Sc3Rh3Ge2As (P-62m); DFT (r2SCAN); ε″ (interband, 0.5 eV) 30; ε″ (interband, 0.75 eV) 24; ε″ (interband, 1 eV) 21; ε″ (interband, 1.25 eV) 19; ε″ (interband, 1.5 eV) 21; ε″ (interband, 2 eV) 14